First-principles data

| compound | space group | case | method | remark | absolute Seebeck coefficient S(T = 900 K) at doping level N = 1e+18 cm⁻³ [uV/K] | absolute Seebeck coefficient S(T = 900 K) at doping level N = 1e+19 cm⁻³ [uV/K] | absolute Seebeck coefficient S(T = 900 K) at doping level N = 1e+20 cm⁻³ [uV/K] | absolute Seebeck coefficient S(T = 900 K) at doping level N = 1e+21 cm⁻³ [uV/K] |
|---|---|---|---|---|---|---|---|---|
| La2NCl3 | No. 72 | holes | HSE06 + spin-orbit coupling | - | 813 | 615 | 417 | 224 |
| Zn2SiO5 | No. 44 | holes | r2SCAN + spin-orbit coupling | The holes are so heavy that they may hop rather than move in bands, which the calculation assumes | 794 | 595 | 396 | 190 |
| PdSb2F12 | No. 2 | electrons | r2SCAN + spin-orbit coupling | The undoped crystal's own electrons and holes change the coefficient by 10 μV/K or more up to 10¹⁸ per cm³ at 600 K and up to 10¹⁹ at 900 K, and the second set's often at heavier doping and lower temperature too. Those values hang on the gap, and on giving electrons and holes the same relaxation time. r2SCAN usually makes a gap too narrow. HSE06 gives these bands a gap of 2.87 eV; The electrons are so heavy that they may hop rather than move in bands, which the calculation assumes | -399 | -440 | -390 | -190 |
| Sn2SeS | No. 31 | electrons | HSE06 + spin-orbit coupling | - | -555 | -374 | -211 | -104 |
| Hf2Ba3O7 | No. 139 | holes | r2SCAN + spin-orbit coupling | - | 861 | 663 | 464 | 268 |
| PrOBr | P4/nmm | holes | DFT-HSE06 | - | 833 | 635 | 436 | 240 |
| Ca3Te2S | No. 164 | holes | HSE06 + spin-orbit coupling | - | 547 | 351 | 172 | 68 |
| BaPtS2O8 | No. 12 | electrons | r2SCAN + spin-orbit coupling | - | -778 | -579 | -380 | -174 |
| Ca4YO(BO3)3 | Cm | electrons | HSE06 + spin-orbit coupling | - | -591 | -394 | -208 | -70 |
| Mg3SeS2 | No. 71 | electrons | r2SCAN + spin-orbit coupling | - | -597 | -399 | -210 | -68 |
| Cu2P7 | No. 12 | electrons | r2SCAN + spin-orbit coupling | The undoped crystal's own electrons and holes change the coefficient by 10 μV/K or more up to 10¹⁹ per cm³ at 900 K, and the second set's often at heavier doping and lower temperature too. Those values hang on the gap, and on giving electrons and holes the same relaxation time. r2SCAN usually makes a gap too narrow. HSE06 gives these bands a gap of 1.29 eV | -268 | -472 | -288 | -111 |
| TlSe-type GaInTe2 | - | holes | r2SCAN + spin-orbit coupling | The undoped crystal's own electrons and holes change the coefficient by 10 μV/K or more up to 10²⁰ per cm³ at 300 K, up to 10²⁰ at 600 K and up to 10²⁰ at 900 K, and the second set's often at heavier doping and lower temperature too. Those values, of which some even have their sign reversed, hang on the overlap, and on giving electrons and holes the same relaxation time. r2SCAN can close a real gap. HSE06 gives these bands a gap of 0.05 eV | -36 | -30 | 26 | 44 |